Simulation summary

crystal, space group, theory, lattice constant a [Å], lattice constant b [Å], lattice constant c [Å], density [g/cm³], mean distance to the nearest neighbour [Å], mean distance from Zr to its 6 nearest neighbours [Å]
monoclinic ZrPtSe3Te, Cm, r²SCAN+D3(BJ), 6.613, 3.818, 11.78, 7.266, 2.639, 2.700